First-principles data

Within r²SCAN+rVV10, the W(110) surface carrying 1.2 adsorbed hydrogen atoms per nm², with no termination before adsorption (cell area 0.85 nm²) (remark: from a provisional projection) is found to have a baseline mean ICOHP per surviving W–W back bond, prior to modification, surface W that goes on to bond 1 added H of -2.60 eV and a back-bond strength as mean ICOHP after modification, intact W–W bonds of surface W bonded to 1 added H of -2.49 eV.